DFT results

According to rev-vdW-DF2//r²SCAN+rVV10, H-covered GaAs(110) at a coverage of 1.5 H atoms/nm², starting from the clean surface (lateral cell area of 1.35 nm²) (remark: r2SCAN+rVV10 missed its lab check on level shifts) has a shift of the vacuum level from the unmodified surface, relative to the potential deep in the slab of -0.02 eV. According to r²SCAN+rVV10, S at the Ru(0001)/bilayer graphene coincidence interface (substitution on the most open Ru site at one solute atom per 0.82 nm², 13:16 surface-cell supercell, twisted 13.9°, graphene strained by -1% and -1%) (remark: not checked against measurements; an idealized interface, with no sites tried inside the graphene) has a segregation energy from substitutional solution in bulk ruthenium (negative when the solute is bound) of -2.63 eV. At the PBEsol on r²SCAN geometries level, iron diffusing interstitially in Ta4N3 [I4/mmm] (vacancy-ordered rock-salt structure) (remark: not checked against measurements) shows an Em (3D) of 3.47 eV and a solution energy at the highest saddle point, relative to bulk Fe of 6.85 eV. According to r²SCAN ΔSCF on r²SCAN+rVV10 geometries, a C atom (in C11H10Co2O5; bonded to 2 C and 2 Co) of the adsorbed product of the step CCTBA → CO* + C11H10Co2O5* (CCTBA dissociates at its Co-C bond) on adsorbate-free Al (111) facet (adsorption density 0.91 nm⁻²) (remark: its lab check passed, but had no case like this; the product may have lower forms; a charge-transfer final state, so the main line may lie higher) has a C 1s binding energy (referenced to the Fermi level, calibrated to one measured line) of 284.25 eV.